{"compound": "4H-SiC", "space_group": "P63mc", "system": "Si on C's site next to a vacancy of C, 4H polytype, charge -1, C1 symmetry, atom: the defect's Si, with 4 Si as neighbours", "method": "r²SCAN", "Einstein frequency along the stiffest axis (all other atoms fixed) [cm^-1]": 510, "ν̃_E (intermediate-stiffness axis, all other atoms fixed) [cm^-1]": 499, "Einstein wavenumber along the softest principal axis (all other atoms fixed) [cm^-1]": 451}
{"compound": "clean 2×1-reconstructed Si(001) surface", "system": "band of the wag of SiH2 bonded to Cl and Ge (one mode per cell) at the reacting site after the step SiH3Cl(g) → SiH2Cl* + H* (at the two atoms of one dimer (bare Si and bare Ge)), 2.4 nm² cell", "method": "rev-vdW-DF2", "remark": "the product may have lower forms", "harmonic vibrational frequency [cm^-1]": 751}
{"compound": "amorphous Ga-Zn mixed oxide with a molar Ga-to-Zn ratio of 2:1", "system": "Ga atom (bonded to 4 O; 3.78 Å from the defect) at an O vacancy (charge +2; the missing O was bonded to 2 Ga and 1 Zn; nearest metals Ga at 2.1 Å, Zn at 2.1 Å, Ga at 2.5 Å, Zn at 2.8 Å and Ga at 3.1 Å)", "method": "r²SCAN", "remark": "not checked against measurements; a learned potential made the glass; includes a lasting rearrangement of the glass; without the cell's charged background, about 0.2 eV higher per unit of positive charge; with the core hole its sign may differ", "Ga 1s binding energy shift without final-state effects, relative to the Ga average in the defect-free film [eV]": 0.26, "ΔEB(Ga 1s, initial state) with respect to the same site in the defect-free cell [eV]": 0.04}
{"compound": "surface reaction Al(CH3)2Cl(a) → Al(CH3)2(a) + Cl(a) on the Al termination of Al3Ta(110) in the presence of 17.2 preadsorbed Al atoms per nm²", "system": "1.4 nm² cell", "method": "rev-vdW-DF2", "remark": "this method puts whole depositions too far uphill", "reaction energy with each species adsorbed separately [eV]": -0.02}
{"compound": "α-cristobalite SiO2(101) at a hydroxyl coverage of 4.9 nm⁻² (one OH per silanol Si)", "system": "reaction O-H* + AlMe2Cl → O-AlMe2* + HCl (first ligand exchange), 1.63 nm² cell", "method": "transition-state theory on HSE06-D3(BJ)//r2SCAN+rVV10 with a ωB97M-V cluster correction", "remark": "r2SCAN+rVV10 missed its lab check on barriers; this method's largest rise lies between other states", "log10 surface reaction rate constant (s⁻¹, from the adsorbed state, 100 °C)": 4.2, "log10 surface reaction rate constant (s⁻¹, from the adsorbed state, 200 °C)": 5.9, "log10 surface reaction rate constant (s⁻¹, from the adsorbed state, 300 °C)": 7.0, "log10 surface reaction rate constant (s⁻¹, from the adsorbed state, 400 °C)": 7.9}
{"compound": "HfB2 (hafnium diboride)", "space_group": "P6/mmm, No. 191", "system": "V_Hf–H complex, H next to 1 B", "method": "r²SCAN", "remark": "not checked against measurements", "interstitial H–vacancy binding energy without zero-point correction (positive = attractive) [eV]": 1.24, "interstitial H–vacancy binding energy including zero-point energy (positive = attractive) [eV]": 1.28}
{"compound": "clean C(100)-(2×1) diamond with symmetric dimers", "system": "etch step XeF2(g) → F (on 1 C) + XeF (on 1 C) (XeF2 breaking its Xe-F bond), 1.01 nm² cell", "method": "r2SCAN+rVV10", "remark": "r2SCAN+rVV10's magnetism here may be an artefact; charges from the smooth valence density", "Bader effective charge of the reacting C atom at the reaction's saddle point [e]": 0.05, "Bader effective charge of the reacting Xe atom at the reaction's saddle point [e]": 0.99, "Bader effective charge of the reacting F atom at the reaction's saddle point [e]": -0.60}
{"compound": "bare ZrN(100)", "system": "ordered monolayer of the amine C6H7N (R-NH2 → RNH2*, R = phenyl), 4.77 molecules per nm², 2 per cell", "method": "BEEF-vdW on rev-vdW-DF2 geometries", "remark": "not checked against measurements", "average reaction energy per adsorbate (uncoated surface and gas as reference, negative = favourable) [eV]": -0.63, "bare-surface work function Φ0 [eV]": 2.71}